* diamond cubic Si, Sb_Si-Cᵢ, charge 0, spin 1/2, about Cs symmetry, nucleus: Si with 1 C at 1.80 Å and 3 Si at 2.33 to 2.41 Å, 3.08 Å from the atom with the most spin: r2SCAN on HSE06 geometries net spin on the atom (in its Voronoi cell) 0.017 electrons
* 4H-CSi in P6₃mc, #186, As_Si-V_C, 4H polytype, charge +2, spin 1/2, on the hexagonal site of C and the hexagonal site of Si, about C3v symmetry, nucleus: Si with 4 C at 1.88 to 1.91 Å, 6.16 Å from the atom with the most spin, mean of 3 alike: PBEsol on HSE06 geometries net spin on the atom (in its Voronoi cell) 0.008 electrons
* baddeleyite-type HfO₂, Tiᵢ, charge -1, spin 1/2, about C1 symmetry, nucleus: Hf with 7 O at 2.03 to 2.25 Å, 5.15 Å from the atom with the most spin: PBEsol on HSE06 geometries net spin on the atom (in its Voronoi cell) 0.011 electrons
* α-quartz SiO2 in P3221, B on Si's site next to Ga on Si's site, charge -1, spin 1/2, about C1 symmetry, nucleus: Si with 4 O at 1.59 to 1.63 Å, 3.77 Å from the atom with the most spin: PBEsol on HSE06 geometries net spin on the atom (in its Voronoi cell) 0.000 electrons